Computed values

When a surface Hf atom (bonded to 6 O, and to N of the adsorbate; 1.1 Å below the adsorbate-free surface's top heavy atom) beside intact adsorbed HNMe2 on pristine (-111) facet of m-HfO2 (surface concentration Γ = 0.76 nm⁻²) is calculated with HSE06 ΔSCF on r2SCAN+rVV10 geometries (remark: its lab check passed, but had no case like this; less sure for a transition metal in a compound), the binding energy offset of the hafnium 4f7/2 photoemission peak from the substrate's own peak is 0.20 eV.